We ran r2SCAN on r2SCAN+rVV10 geometries on the reaction Si-Si + H2O → Si-OH + H-Si of one molecule with one Si-Si bond in silicon (amorphous, hydrogenated, 10 at.% H, cell formula H12Si108) (for the bond that gave the lowest TS in the search) (remark: barely checked against measurements; a learned potential made the glass; probably about 0.2 eV too low, to judge by coupled cluster on molecules) and found that its activation barrier (from the molecule's lowest state beside the bond) is 1.09 eV.

We ran r2SCAN-D4//ωB97X-D3(BJ) on the gas-phase dissociative ionization e⁻ + P(OEt) → P⁺ + OEt + 2 e⁻ (remark: not checked against measurements; a structure keeps a stray imaginary mode) and found that its thermochemical threshold energy at 0 K is 13.80 eV.